the reaction N(CH3)2* + NH3* → HN(CH3)2* + NH2* on Mo(110) by harmonic transition-state theory on optB88-vdW//rev-vdW-DF2 (remark: the same calculation in rev-vdW-DF2 missed its lab check on barriers) => log10 of the forward rate constant in s⁻¹ at 200 °C, per site at unit coverages 5.2, log10 of the forward rate constant in s⁻¹ at 300 °C, per site at unit coverages 6.4, log10 of the forward rate constant in s⁻¹ at 400 °C, per site at unit coverages 7.3, log10 of the site-normalized backward rate constant in s⁻¹ at unit coverages, 300 °C 6.5